Calculated properties

When a shorted capacitor of wurtzite AlN (0001) between Ti-ended TiN(111) electrodes (8 cation planes thick, rock-salt TiN strained to fit the film, abrupt single-domain model, with 1 N added for each outermost cation at its top interface) is calculated with PBEsol on r2SCAN+rVV10 geometries (remark: not checked against measurements; an electrode reconstructed; such voltages were far off in lab checks, mostly with the wrong sign), the built-in potential Vbi (n-type Schottky barrier at the top electrode minus that at the bottom, at D = 0) is 0.99 V.